Calculated properties

## NaTi2Se3 in P-3m1
a learned potential, harmonic, on a structure that the potential relaxed and DFT didn't results
wavenumber of the lowest-lying q = 0 optical phonon computed with an ML potential (negative for an unstable mode): 97 cm^-1
MLIP highest zone-center phonon frequency without the non-analytical correction: 272 cm^-1
MLIP-predicted frequency of the softest cell-doubling mode (negative for an unstable mode): -104 cm^-1
frequency of the most unstable phonon mode with a machine-learned interatomic potential (negative, or 0 if all modes are stable): -104 cm^-1
highest phonon frequency from a machine-learned interatomic potential: 282 cm^-1

## Y2WO6 in P212121, no spin
r²SCAN results
D_calc: 6.29 g/cm3
cohesion energy: 7.00 eV/atom
measured: Y2WO6 (P21/m): density = 6630 kg/m³

## Mg2RuB2 in Immm
r²SCAN results
D_calc: 4.80 g/cm3
decomposition energy (negative if stable): 41 meV/atom
cohesion energy: 4.61 eV/atom
density of states at the Fermi level: 0.08 per eV per atom

## gamma-InSe in R3m
r²SCAN results
shear modulus: 11 GPa
Young's modulus: 29 GPa

## VMo2C2 in Cmc2_1
r²SCAN results
D_calc: 7.96 g/cm3
decomposition energy (negative if stable): 18 meV/atom
cohesion energy: 6.54 eV/atom
density of states at the Fermi level: 0.48 per eV per atom

## zinc-blende LiI in F-43m
r2SCAN+rVV10 results
heat of formation: -1.36 eV/atom
measured: LiI (cubic, Fm-3m): formation enthalpy = -270.3 kJ/mol (298 K)

## Rb2MgCrF6 in Pmc2_1
r2SCAN+U results
magnetic moment: 0.00 μB/atom

## YHf2CuGa2 in Cmcm
r²SCAN results
computed energy gap: 0.00 eV

## K2ZnSi in Cmcm
r²SCAN results
magnetic moment: 0.00 μB/atom

## LiVTcO4 in Cm
r2SCAN+U results
D_calc: 4.98 g/cm3
decomposition energy (negative if stable): -3 meV/atom

## Na2CuP in Cmcm
r²SCAN results
band gap temperature coefficient near 300 K at fixed lattice (r2SCAN phonons): -0.128 meV/K

## CaEuSi2P4 in I-4
r2SCAN+rVV10 results
computed direct gap Eg^dir: 0.75 eV

## Ba2HfO4 in I4/mmm
r²SCAN results
D_calc: 7.34 g/cm3
decomposition energy (negative if stable): -10 meV/atom
cohesion energy: 6.54 eV/atom

## Cs3AgTeSe in R3c
HSE06 results
computed direct gap Eg^dir: 2.69 eV

## Ca3La2O6 in C2/m
HSE06 results
computed direct gap Eg^dir: 5.26 eV

## KBaSb in P63/mmc, start: r²SCAN
G0W0 from r2SCAN results
minimum direct gap from r²SCAN-based G₀W₀: 1.36 eV
lowest direct bandgap relative to the fundamental bandgap (one-shot GW from r2SCAN): 0.19 eV